Simulation summary

formula & case & method & remark & min. E$_{seg}$, E(most stable segregation site) − E(most stable site in bulk W) [eV] \\
\hline
Mo impurity at the bcc W Σ5 (310)[001] symmetric tilt GB & areal solute density 1.26 atoms/nm² & PBEsol & the same calculation in r2SCAN missed its lab check & -0.10 \\